| Compound | Space group | Method | Remark | Onset of direct absorption at 1 per μm [eV] | Calculated onset above band gap [eV] | Onset of direct absorption at 10 per μm [eV] | Direct absorption at 589 nm [per μm] | Efficiency of an ideal solar cell 0.5 μm thick by direct absorption [%] |
|---|---|---|---|---|---|---|---|---|
| CoSi(BO3)2 | #148 | r2SCAN+U shifted to the HSE06 gap | - | 5.16 | 0.22 | 7.14 | 0.00 | 0.0 |
| C10H6F4O4 | #14 | r2SCAN+rVV10 shifted to the HSE06 gap | - | 4.04 | 0.02 | 4.05 | 0.00 | 0.0 |
| 51R-silicon carbide | - | r2SCAN shifted to the HSE06 gap | - | 4.88 | 1.94 | 5.41 | 0.00 | 0.0 |
| PuSBr | #59 | r2SCAN+rVV10 shifted to the HSE06 gap | - | 2.85 | 0.18 | 3.36 | 0.00 | 5.8 |
| Pr2SiO4(CO3) | #2 | r2SCAN shifted to the HSE06 gap | 4f levels left out | 6.65 | 0.35 | 7.35 | 0.00 | 0.0 |
| Cs2TiBr4 | #139 | r2SCAN+U+rVV10 shifted to the HSE06 gap | - | 3.74 | 1.09 | 5.32 | 0.00 | 1.2 |
| SrCaNI | #160 | r2SCAN+rVV10 shifted to the HSE06 gap | - | 3.17 | 0.05 | 3.70 | 0.00 | 2.9 |
| RbNa2BN2 | #139 | r2SCAN shifted to the HSE06 gap | - | 4.56 | 1.37 | 5.54 | 0.00 | 0.0 |
| cobalt(III) phosphate | #14 | r2SCAN+U shifted to the HSE06 gap | - | 3.01 | 0.01 | 3.36 | 0.00 | 4.4 |
| YBi3O4Cl4 | #25 | r2SCAN shifted to the HSE06 gap + spin-orbit coupling | - | 3.78 | 0.41 | 4.35 | 0.00 | 0.4 |
| Al(IO3)3 | P63 | r2SCAN shifted to the HSE06 gap | - | 5.06 | 0.12 | 5.19 | 0.00 | 0.0 |
| NaH2PO4·2H2O | P212121 | r2SCAN shifted to the HSE06 gap | - | 7.90 | 0.66 | 8.97 | 0.00 | 0.0 |